Computed values

Co substituting for Si (next to 1 Ge, 2 Si and 1 Sn) in Si4Ge3Sn in Cmm2 (1 in 16) was studied in PBEsol (remark: doubtful), where its substitutional energy equals 1.25 eV.
Within PBEsol, an Al-for-Ni substitution (Al$_\text{Ni}$) (next to 4 Co, 4 Ir and 4 Ni) in Ni$_{3}$Co$_{3}$IrMo in No. 115 (1 of 12 replaced) is found to have a substitutional energy of -1.34 eV.
Within r2SCAN+rVV10, a Mo-for-Ni substitution (Mo$_\text{Ni}$) in Ni$_{2}$HfSi$_{2}$ in No. 139 (1 of 10 replaced) is found to have a substitutional energy of 2.00 eV.
Within r2SCAN, an Al-for-Zn substitution (Al$_\text{Zn}$) (site 4 of 7) in Zn$_{7}$S$_{4}$Se$_{3}$ in No. 8 (1 of 14 replaced) (remark: doubtful: the cell, or its vacuum, may be too small for this result) is found to have a substitutional energy of 1.39 eV.
Ti substituting for Al in delafossite CuAlO2 in R-3m (1 in 16) was studied in HSE06 (remark: doubtful: it includes the strain energy of another functional's geometry), where its substitutional energy equals 0.65 eV.
A Cd-for-Nb substitution (Cd$_\text{Nb}$) in alpha-Pd$_{3}$Nb (1 of 9 replaced) was studied in SevenNet-0 (machine-learned potential), where its substitutional energy equals 0.22 eV.
Within r2SCAN, a Cu-for-Co substitution (Cu$_\text{Co}$) (next to 4 Co, 2 Ir and 6 Ni) in Ni$_{5}$Co$_{6}$Ir in No. 65 (1 of 18 replaced) is found to have a substitutional energy of 0.30 eV.
A Cd-for-Sb substitution (Cd$_\text{Sb}$) (site 2 of 3) in PdRh$_{3}$Ba$_{2}$Sb$_{4}$ in No. 21 (1 of 12 replaced) was studied in PET-OMAD-S (machine-learned potential), where its substitutional energy equals 0.95 eV.
Within PBEsol, an Ag-for-Cu substitution (Ag$_\text{Cu}$) (next to 10 Cu and 2 Ti) in Cu$_{8}$Ti in No. 139 (1 of 24 replaced) is found to have a substitutional energy of 0.46 eV.
Sc substituting for Zr (site 3 of 3) in HfZr5In6 in Immm (1 in 15) was studied in r2SCAN, where its substitutional energy equals -0.10 eV.
A C-for-N substitution (C$_\text{N}$) (site 1 of 2) in Al$_{4}$N$_{3}$P in No. 36 (1 of 18 replaced) was studied in HSE06, where its substitutional energy equals 3.73 eV.
A Bi-for-Pd substitution (Bi$_\text{Pd}$) (site 3 of 3) in vysotskite (PdS) (1 of 16 replaced) was studied in r2SCAN, where its substitutional energy equals 0.89 eV.
A Pb-for-Al substitution (Pb$_\text{Al}$) in VAlO$_{4}$ in No. 216 (1 of 8 replaced) was studied in HSE06 (remark: doubtful: it includes the strain energy of another functional's geometry), where its substitutional energy equals 6.87 eV.
Within PBEsol, a Sc-for-Cu substitution (Sc$_\text{Cu}$) in cubic Cu$_{3}$N (1 of 24 replaced) (remark: doubtful) is found to have a substitutional energy of -1.20 eV.
Within r2SCAN+SOC, an Ir-for-Pt substitution (Ir$_\text{Pt}$) in Pd$_{3}$PtP in No. 12 (1 of 6 replaced) (remark: doubtful: it includes the strain energy of another functional's geometry) is found to have a substitutional energy of 0.62 eV.
Within SevenNet-l3i5 (machine-learned potential), Bi substituting for Pb in PtPb2 in I4/mcm (1 in 16) is found to have a substitutional energy of -0.10 eV.
Ag substituting for Ca in Sr3CaF8 in I4/mmm (1 in 4) was studied in SevenNet-0 (machine-learned potential), where its substitutional energy equals 8.43 eV.
Within rev-vdW-DF2, a S-for-Se substitution (S$_\text{Se}$) in La$_{5}$CSe$_{4}$ in No. 79 (1 of 12 replaced) (remark: doubtful: it includes the strain energy of another functional's geometry) is found to have a substitutional energy of -0.59 eV.
Ta substituting for Lu in scheelite-type LuVO4 in I41/a (1 in 4) was studied in PBEsol, where its substitutional energy equals 3.25 eV.
Within PBEsol, a Sn-for-In substitution (Sn$_\text{In}$) (next to 2 As and 2 P) in Ga$_{4}$In$_{2}$P$_{3}$As$_{3}$ in No. 1 (1 of 4 replaced) (remark: doubtful) is found to have a substitutional energy of 0.75 eV.
Within HSE06, a B-for-C substitution (B$_\text{C}$) (site 3 of 3) in Sn$_{3}$Si$_{4}$C$_{3}$ in No. 1 (1 of 9 replaced) (remark: doubtful: it includes the strain energy of another functional's geometry) is found to have a substitutional energy of -0.93 eV.
Within r2SCAN+SOC, a P-for-Si substitution (P$_\text{Si}$) (site 7 of 10) in SnGe$_{3}$Si$_{10}$ in No. 160 (1 of 30 replaced) (remark: doubtful: it includes the strain energy of another functional's geometry) is found to have a substitutional energy of 0.38 eV.
A Ni-for-Zn substitution (Ni$_\text{Zn}$) (4-fold site) in Al$_{4}$InZn$_{3}$Sr$_{2}$ in No. 21 (1 of 9 replaced) was studied in r2SCAN+rVV10 (remark: doubtful: it includes the strain energy of another functional's geometry), where its substitutional energy equals 0.08 eV.
Within mBEEF, Sb substituting for Ge in Pt3Ge2Si2 in P-1 (1 in 10) (remark: doubtful: it includes the strain energy of another functional's geometry) is found to have a substitutional energy of 0.42 eV.